Relaxed structures from a DFT study of interstitial Li at the Si core of the 30° Shockley partial in SiC (F-43m)

They can include metastable forms and reference structures, such as a clean host or a free molecule. Learned potentials proposed many of the starting structures, and made any amorphous part.

The defect in the dipole's cell (C288LiSi288, net moment 1 μB), relaxed in r2SCAN:
577
Lattice="16.4965 -15.1155 0.7512 15.6266 15.1155 -0.6638 0 0 12.3218" pbc="T T T"
C 9.609 7.227 -0.276
Si 20.337 5.349 -0.169
C 20.322 7.227 -0.173
Si 11.406 7.847 -0.191
Si 22.09 7.864 -0.227
C 11.427 9.744 -0.169
Si 13.272 2.823 -0.094
C 13.223 4.709 -0.145
C 18.572 4.714 -0.127
Si 15.003 5.336 -0.125
C 14.987 7.223 -0.134
Si 16.766 7.849 -0.13
C 16.772 9.736 -0.104
Si 13.223 10.366 -0.108
Si 18.549 10.362 -0.122
C 18.569 12.247 -0.07
Si 11.668 0.299 0.041
C 13.272 12.261 -0.036
Si 15.073 12.897 -0.017
C 9.974 -0.364 0.116
Si 9.99 -2.251 0.231
Si 20.623 -2.191 0.176
C 22.522 -5.331 0.312
C 24.327 -2.749 0.319
Si 8.253 -4.813 0.369
Si 24.316 -4.688 0.378
C 8.274 -2.993 0.363
C 6.463 -5.389 0.455
Si 4.707 -2.233 0.549
Si 26.209 -2.227 0.681
C 4.735 -0.337 0.66
Si 3.049 0.319 0.746
C 31.682 -0.322 0.846
Si 29.931 0.319 0.899
C 3.237 2.21 0.916
C 26.287 -0.288 0.965
Si 5.06 2.82 0.976
Si 26.53 2.911 1.144
C 5.1 4.713 1.059
C 26.548 4.775 1.173
Si 6.907 5.317 1.189
Si 8.711 7.867 1.238
C 7.368 -0.501 1.262
C 8.786 2.145 1.317
C 24.755 2.376 1.271
C 10.526 4.7 1.326
Si 22.992 5.395 1.288
C 22.983 7.259 1.296
Si 10.568 2.807 1.384
Si 21.267 2.851 1.401
C 15.903 4.71 1.423
C 21.235 4.731 1.363
Si 12.315 5.33 1.379
Si 17.676 5.339 1.414
C 12.306 7.223 1.363
C 17.658 7.223 1.406
Si 14.094 7.847 1.404
Si 19.432 7.851 1.379
C 14.107 9.74 1.432
C 19.431 9.731 1.4
Si 15.895 10.367 1.447
C 23.126 -0.294 1.475
Si 19.596 0.321 1.549
C 14.18 2.194 1.47
C 19.516 2.205 1.461
Si 15.951 2.824 1.47
C 15.935 12.259 1.511
Si 17.723 12.894 1.498
C 12.525 -0.325 1.619
C 17.846 -0.318 1.58
Si 9.003 0.269 1.572
Si 14.281 0.309 1.581
C 14.4 -12.902 1.696
Si 16.188 -12.27 1.674
C 16.232 -10.381 1.733
Si 18.02 -9.754 1.744
Si 16.222 -4.719 1.74
C 16.174 -2.834 1.688
Si 12.611 -2.209 1.707
Si 17.942 -2.204 1.682
Si 24.742 0.6 1.707
Si 12.695 -9.73 1.782
C 12.692 -7.853 1.8
C 18.034 -7.864 1.766
Si 14.468 -7.228 1.768
Si 19.823 -7.239 1.801
C 14.448 -5.346 1.755
C 19.815 -5.346 1.78
Si 10.889 -4.732 1.818
Si 21.601 -4.715 1.826
C 10.856 -2.852 1.783
C 21.563 -2.819 1.756
Si 7.36 -2.302 1.843
Si 23.337 -2.169 1.796
C 23.417 -7.886 1.917
Si 9.136 -7.242 1.899
C 9.125 -5.377 1.911
C 25.223 -5.328 1.959
Si 5.576 -4.762 2.01
C 5.589 -2.891 2.039
Si 27.034 -4.746 2.117
Si 5.798 0.274 2.116
C 27.085 -2.847 2.21
Si 28.9 -2.22 2.269
C 2.189 -0.326 2.279
Si 0.445 0.316 2.329
C 29.028 -0.323 2.417
Si 27.303 0.329 2.52
C 5.989 2.153 2.507
C 27.377 2.227 2.652
Si 25.662 5.395 2.736
Si 7.818 2.744 2.781
Si 23.884 2.973 2.841
C 7.814 4.663 2.764
C 23.875 4.814 2.821
Si 9.607 5.317 2.839
C 9.609 7.227 2.805
C 22.167 2.229 2.939
C 13.22 4.706 2.936
Si 20.339 5.353 2.912
C 14.988 7.223 2.946
C 20.324 7.232 2.907
Si 11.405 7.847 2.891
Si 22.093 7.872 2.853
C 11.425 9.745 2.915
Si 22.225 0.34 3.038
C 11.483 2.183 2.966
C 16.856 2.198 3.02
Si 13.265 2.818 2.989
Si 18.615 2.833 2.996
C 18.574 4.716 2.952
Si 15.001 5.334 2.956
Si 16.768 7.851 2.951
C 16.778 9.74 2.976
Si 13.22 10.367 2.975
Si 18.559 10.367 2.958
C 18.601 12.259 3.009
C 15.192 -0.321 3.126
C 20.494 -0.309 3.11
Si 11.586 0.302 3.134
Si 16.942 0.313 3.106
C 13.266 12.261 3.051
Si 15.063 12.896 3.067
C 17.059 -12.904 3.204
Si 18.858 -12.274 3.215
C 13.512 -2.84 3.246
C 18.857 -2.832 3.245
Si 15.272 -2.205 3.216
C 9.791 -0.343 3.217
Si 13.533 -12.262 3.257
C 13.568 -10.374 3.306
C 18.906 -10.384 3.285
Si 20.704 -9.763 3.34
Si 15.349 -9.747 3.284
C 15.356 -7.86 3.304
Si 17.138 -7.233 3.303
C 11.787 -5.355 3.344
C 17.123 -5.347 3.288
Si 13.554 -4.72 3.296
Si 18.902 -4.719 3.303
Si 9.945 -2.218 3.316
Si 20.627 -2.193 3.26
C 10.033 -7.86 3.413
C 20.723 -7.866 3.355
Si 11.804 -7.23 3.352
Si 22.517 -7.241 3.43
C 22.524 -5.33 3.393
C 24.336 -2.75 3.406
C 6.455 -5.371 3.535
Si 8.218 -4.732 3.455
Si 24.318 -4.684 3.464
C 8.18 -2.816 3.455
Si 4.769 -2.242 3.625
Si 26.18 -2.188 3.742
C 4.947 -0.349 3.716
Si 3.148 0.304 3.808
C 31.656 -0.323 3.931
Si 29.911 0.319 3.991
Si 24.775 0.538 4.018
C 3.261 2.198 3.99
Si 5.075 2.809 4.05
C 26.421 -0.317 4.058
C 5.105 4.708 4.132
Si 26.54 2.911 4.231
C 26.552 4.776 4.254
Si 6.909 5.316 4.265
Si 8.71 7.867 4.318
C 8.751 2.126 4.417
C 24.78 2.357 4.357
C 10.518 4.691 4.409
C 21.233 4.732 4.444
Si 22.988 5.402 4.378
C 12.304 7.219 4.443
C 22.981 7.264 4.378
C 14.183 2.194 4.548
C 19.511 2.206 4.54
Si 10.554 2.793 4.471
Si 15.952 2.824 4.549
Si 21.262 2.851 4.483
C 15.904 4.71 4.503
Si 12.312 5.325 4.46
Si 17.676 5.338 4.493
C 17.657 7.222 4.486
Si 14.093 7.846 4.484
Si 19.431 7.849 4.46
C 14.108 9.738 4.511
C 19.428 9.729 4.484
Si 15.895 10.366 4.526
C 23.193 -0.274 4.596
Si 14.284 0.308 4.643
Si 19.588 0.321 4.634
C 15.937 12.258 4.586
Si 17.725 12.895 4.57
C 12.532 -0.328 4.667
C 17.839 -0.318 4.662
C 14.395 -12.901 4.777
Si 16.183 -12.269 4.756
C 16.23 -10.38 4.814
Si 18.019 -9.75 4.825
C 18.034 -7.861 4.847
Si 14.468 -7.228 4.85
C 14.448 -5.346 4.837
Si 16.222 -4.719 4.821
C 10.857 -2.857 4.838
C 16.173 -2.834 4.77
C 21.575 -2.81 4.837
Si 12.611 -2.212 4.774
Si 17.94 -2.204 4.763
Si 8.931 0.261 4.824
Si 12.696 -9.729 4.865
C 12.693 -7.852 4.883
Si 19.823 -7.236 4.882
C 19.817 -5.342 4.86
Si 10.89 -4.735 4.885
Si 21.605 -4.708 4.906
Si 23.362 -2.147 4.87
C 23.418 -7.888 4.996
Si 9.135 -7.244 4.961
C 9.126 -5.38 4.957
C 25.221 -5.333 5.04
Si 5.573 -4.766 5.103
Si 7.337 -2.295 5.105
Si 27.026 -4.735 5.198
C 5.577 -2.9 5.152
C 27.064 -2.838 5.285
C 2.201 -0.324 5.323
Si 28.882 -2.213 5.354
Si 0.451 0.316 5.386
Si 5.721 0.291 5.369
C 29.01 -0.317 5.522
Si 27.263 0.338 5.611
C 5.956 2.177 5.606
C 7.34 -0.489 5.684
C 27.38 2.231 5.737
C 7.808 4.671 5.846
Si 25.655 5.395 5.815
Si 7.798 2.758 5.872
Si 23.888 2.923 5.9
C 23.877 4.789 5.894
Si 9.605 5.318 5.92
C 9.61 7.225 5.884
Si 22.089 7.866 5.935
C 11.5 2.184 6.044
C 22.158 2.229 6.014
C 13.224 4.709 6.016
C 18.571 4.715 6.034
Si 15.003 5.335 6.036
Si 20.336 5.35 5.993
C 14.988 7.223 6.027
C 20.321 7.227 5.988
Si 11.405 7.848 5.97
Si 16.767 7.849 6.031
C 11.426 9.746 5.991
Si 18.549 10.362 6.039
Si 22.244 0.347 6.099
C 16.853 2.197 6.102
Si 13.272 2.823 6.067
Si 18.613 2.832 6.077
C 16.773 9.736 6.057
Si 13.221 10.367 6.053
C 18.57 12.247 6.092
C 13.269 12.26 6.126
Si 15.07 12.897 6.145
C 15.175 -0.32 6.208
C 20.499 -0.305 6.176
Si 11.668 0.299 6.202
Si 16.934 0.311 6.187
C 17.063 -12.905 6.278
Si 13.531 -12.263 6.341
Si 18.862 -12.276 6.29
C 13.501 -2.836 6.327
C 18.856 -2.832 6.323
Si 15.264 -2.204 6.296
Si 20.626 -2.189 6.331
C 9.975 -0.363 6.277
C 13.568 -10.375 6.388
C 18.907 -10.385 6.36
Si 20.705 -9.769 6.416
Si 15.349 -9.747 6.365
C 15.357 -7.861 6.385
C 20.723 -7.871 6.434
Si 11.799 -7.227 6.433
Si 17.137 -7.234 6.384
C 11.777 -5.35 6.425
C 17.123 -5.348 6.368
Si 13.548 -4.718 6.376
Si 18.902 -4.719 6.382
Si 9.99 -2.251 6.392
C 10.023 -7.849 6.493
Si 22.516 -7.245 6.509
C 22.521 -5.336 6.474
Si 8.253 -4.812 6.53
Si 24.313 -4.688 6.542
C 8.274 -2.993 6.524
C 24.323 -2.763 6.483
C 6.462 -5.388 6.616
Si 4.707 -2.233 6.71
Si 26.148 -2.179 6.812
C 4.735 -0.338 6.821
Si 3.049 0.319 6.907
C 31.683 -0.322 7.008
C 26.305 -0.287 7.115
Si 29.931 0.318 7.062
C 3.237 2.21 7.077
Si 5.06 2.819 7.137
C 5.099 4.712 7.22
Si 26.524 2.899 7.3
C 26.545 4.768 7.333
Si 6.907 5.315 7.349
C 7.368 -0.501 7.423
C 24.75 2.355 7.416
Si 22.99 5.397 7.449
Si 8.711 7.863 7.398
C 8.786 2.145 7.478
Si 10.568 2.807 7.545
C 10.526 4.7 7.487
C 21.234 4.731 7.525
Si 12.315 5.33 7.54
C 12.305 7.223 7.523
C 22.982 7.261 7.458
Si 19.431 7.851 7.54
C 23.086 -0.311 7.642
C 14.18 2.194 7.631
C 19.513 2.205 7.622
Si 15.951 2.824 7.631
Si 21.264 2.849 7.558
C 15.903 4.71 7.585
Si 17.676 5.338 7.574
C 17.658 7.223 7.567
Si 14.094 7.847 7.564
C 14.107 9.74 7.592
C 19.431 9.731 7.561
Si 15.894 10.367 7.608
C 17.843 -0.319 7.74
Si 9.003 0.269 7.733
Si 14.281 0.308 7.742
Si 19.594 0.32 7.704
Si 24.724 0.532 7.716
C 15.935 12.258 7.671
Si 17.722 12.894 7.659
Si 16.187 -12.271 7.836
C 16.171 -2.835 7.847
Si 17.938 -2.205 7.839
C 12.525 -0.326 7.78
C 14.401 -12.903 7.858
C 16.231 -10.382 7.894
Si 18.02 -9.755 7.905
Si 12.692 -9.733 7.943
C 18.032 -7.865 7.927
Si 14.467 -7.23 7.928
C 14.446 -5.347 7.915
C 19.811 -5.349 7.94
Si 16.22 -4.72 7.899
C 10.856 -2.852 7.944
C 21.553 -2.826 7.916
Si 12.611 -2.209 7.868
Si 23.327 -2.167 7.925
C 12.691 -7.855 7.96
Si 19.821 -7.241 7.961
Si 10.889 -4.732 7.979
Si 21.597 -4.719 7.984
Si 7.36 -2.302 8.004
C 23.417 -7.889 8.077
Si 9.135 -7.243 8.06
C 9.124 -5.377 8.073
C 25.223 -5.339 8.117
Si 5.576 -4.761 8.171
C 5.59 -2.891 8.2
Si 27.027 -4.736 8.27
Si 5.798 0.274 8.277
C 27.064 -2.837 8.35
Si 28.886 -2.22 8.425
C 2.189 -0.326 8.44
Si 0.444 0.315 8.49
C 29.025 -0.323 8.581
Si 27.294 0.323 8.668
C 5.989 2.153 8.668
C 27.374 2.223 8.812
Si 7.818 2.743 8.942
C 7.814 4.662 8.926
Si 25.661 5.391 8.894
Si 23.883 2.962 8.981
C 23.875 4.807 8.976
Si 9.607 5.317 9
C 9.61 7.225 8.966
Si 11.405 7.848 9.05
Si 22.093 7.872 9.015
C 11.483 2.183 9.127
C 22.162 2.226 9.098
Si 13.265 2.817 9.15
C 13.22 4.706 9.097
C 18.573 4.716 9.114
Si 15.001 5.334 9.117
Si 20.339 5.353 9.072
C 14.988 7.223 9.107
C 20.323 7.232 9.068
Si 16.768 7.851 9.112
C 11.424 9.747 9.07
C 16.778 9.74 9.137
Si 13.219 10.367 9.134
Si 18.559 10.367 9.119
Si 22.212 0.337 9.184
C 16.855 2.197 9.182
Si 18.614 2.833 9.156
C 13.263 12.262 9.207
C 18.601 12.259 9.17
Si 15.061 12.896 9.225
C 15.191 -0.322 9.287
C 20.485 -0.312 9.274
Si 11.586 0.302 9.295
Si 16.942 0.312 9.267
C 17.059 -12.905 9.365
Si 13.53 -12.264 9.417
Si 18.857 -12.275 9.376
C 18.905 -10.385 9.446
Si 15.347 -9.748 9.444
C 17.119 -5.349 9.449
C 13.511 -2.841 9.407
C 18.846 -2.836 9.403
Si 15.271 -2.205 9.376
Si 20.609 -2.198 9.406
C 9.791 -0.343 9.378
C 13.566 -10.376 9.467
Si 20.702 -9.766 9.5
C 15.354 -7.862 9.465
C 20.721 -7.869 9.516
Si 11.803 -7.232 9.513
Si 17.135 -7.235 9.464
C 11.786 -5.357 9.504
Si 13.553 -4.721 9.456
Si 18.897 -4.723 9.462
C 24.326 -2.769 9.545
Si 9.945 -2.218 9.477
C 10.032 -7.863 9.573
Si 22.515 -7.247 9.589
C 22.52 -5.337 9.553
Si 8.218 -4.732 9.616
Si 24.315 -4.698 9.615
C 8.18 -2.816 9.616
C 6.455 -5.371 9.697
Si 4.769 -2.242 9.786
Si 26.175 -2.199 9.889
C 4.947 -0.349 9.877
Si 3.148 0.303 9.97
Si 24.768 0.559 10.049
C 31.653 -0.323 10.093
Si 29.908 0.319 10.15
C 26.396 -0.321 10.222
C 3.261 2.198 10.151
Si 5.075 2.809 10.211
C 5.105 4.707 10.293
Si 26.537 2.908 10.385
C 26.55 4.773 10.414
Si 6.909 5.315 10.426
C 24.776 2.349 10.5
Si 22.99 5.396 10.536
C 22.982 7.26 10.538
Si 8.711 7.865 10.479
C 8.751 2.126 10.578
Si 10.554 2.793 10.632
Si 21.261 2.852 10.64
C 10.518 4.691 10.57
C 21.233 4.732 10.604
Si 12.312 5.325 10.621
C 12.303 7.22 10.603
C 17.657 7.222 10.647
Si 14.093 7.846 10.644
Si 19.43 7.849 10.621
C 19.428 9.729 10.645
C 23.198 -0.287 10.747
C 14.183 2.194 10.709
C 19.511 2.205 10.702
Si 15.952 2.824 10.71
C 15.904 4.71 10.665
Si 17.676 5.338 10.654
C 14.107 9.739 10.671
Si 15.895 10.367 10.686
C 15.936 12.259 10.745
Si 17.725 12.895 10.73
C 12.532 -0.328 10.828
C 17.837 -0.319 10.826
Si 14.284 0.308 10.804
Si 19.584 0.32 10.794
C 14.392 -12.902 10.939
Si 16.181 -12.269 10.916
C 16.171 -2.835 10.932
Si 12.611 -2.212 10.936
Si 17.937 -2.205 10.924
C 16.228 -10.381 10.975
Si 18.017 -9.752 10.986
Si 12.695 -9.73 11.025
C 12.692 -7.853 11.043
C 18.031 -7.864 11.008
Si 14.467 -7.229 11.011
Si 19.82 -7.241 11.042
C 14.447 -5.347 10.999
C 19.81 -5.349 11.021
Si 10.89 -4.735 11.046
Si 16.221 -4.72 10.982
C 10.857 -2.857 10.999
C 21.542 -2.828 10.989
Si 23.299 -2.208 10.96
Si 8.931 0.261 10.985
Si 9.135 -7.245 11.121
C 9.126 -5.381 11.118
Si 21.595 -4.726 11.064
C 23.418 -7.888 11.157
C 25.221 -5.332 11.199
Si 5.573 -4.767 11.264
C 5.577 -2.9 11.313
Si 7.337 -2.295 11.266
Si 27.031 -4.743 11.355
C 27.071 -2.844 11.442
Si 28.888 -2.215 11.511
C 2.201 -0.324 11.484
Si 0.451 0.316 11.546
Si 5.721 0.291 11.53
C 29.002 -0.317 11.682
C 7.34 -0.489 11.844
Si 27.259 0.346 11.77
C 5.956 2.177 11.767
C 27.374 2.234 11.899
Si 7.799 2.758 12.033
C 7.808 4.671 12.008
Si 25.657 5.395 11.975
Si 23.893 2.914 12.058
C 23.881 4.781 12.053
Si 9.605 5.319 12.081
Li 24.583 -0.697 12.172
C 11.5 2.184 12.205
C 22.159 2.231 12.173
Si 18.613 2.832 12.238
C 20.501 -0.308 12.339
Si 16.933 0.312 12.35
Si 22.228 0.362 12.259
C 16.853 2.197 12.263
C 17.062 -12.905 12.439
C 15.175 -0.32 12.37
Si 13.53 -12.262 12.501
Si 18.862 -12.276 12.45
C 13.567 -10.375 12.549
C 18.908 -10.385 12.521
Si 15.349 -9.747 12.526
C 15.356 -7.861 12.546
Si 17.137 -7.234 12.545
C 17.123 -5.348 12.53
Si 13.548 -4.718 12.538
Si 18.901 -4.72 12.544
C 13.501 -2.836 12.489
C 18.856 -2.833 12.486
Si 15.265 -2.204 12.458
Si 20.706 -9.768 12.577
C 20.723 -7.87 12.595
Si 11.799 -7.227 12.594
C 11.777 -5.35 12.586
C 10.023 -7.85 12.654
Si 22.517 -7.245 12.67
